Calculated properties

Ga3AlP4 (space group I212121), Pb substituting for Al, 1 in 4; PBEsol+D3 (remark: doubtful: it includes the strain energy of another functional's geometry); substitution energy: 2.47 eV
chalcopyrite magnesium silicon arsenide, Y_Mg, 1 in 16; r2SCAN; substitution energy: 0.47 eV
monoclinic AlGaNP (space group Cm), Sb_P (site 2 of 3), 1 in 9; r2SCAN+D3(BJ)-ATM; substitution energy: 2.78 eV
In4N3P (space group P3m1), Ga substituting for In (site 2 of 4), 1 in 16; r2SCAN; substitution energy: -0.08 eV
monoclinic tantalum tungsten molybdenum sulfide TaW₂MoS₈ (space group Cm), As_S (site 1 of 8), 1 in 32; r2SCAN+D3(BJ); substitution energy: 2.12 eV
rhombohedral magnesium zinc sulfide Mg₂Zn₅S₇ (space group R3m), Ag_Mg (site 2 of 2), 1 in 6; PBEsol; substitution energy: 3.61 eV
tetragonal rhodium indium selenide Rh₄InSe₈ (space group I4̄m2), Cl_Se (4-fold site), 1 in 16; HSE06 (remark: doubtful: it includes the strain energy of another functional's geometry); substitution energy: -0.78 eV
triclinic B₂S₅Sr₂ (space group P1), P_S (site 5 of 5), 1 in 20; HSE06; substitution energy: 2.77 eV